DFT results

MACE-MPA-0 (machine-learned potential) run on Ni2SnPbO6 [R3] (remark: doubtful: the cell and its end members may not have kept one structure) finished: ΔH_mix relative to NiSnO3 (R-3) and NiPbO3 (R-3) = -124.2 meV per atom